{"formula": "CdHg2ZnTe4", "sg": "Pmm2, #25", "case": "+2.4% uniaxial strain along [001], other dimensions held", "xc": "MACE-MPA-0+D3(BJ) (machine-learned potential)", "strain energy [meV/atom]": 3.033, "uniaxial tensile stress (negative in compression) [GPa]": 1.199}